1. Hf2SnPtSe8 (P3m1): rVV10 bulk modulus 38 GPa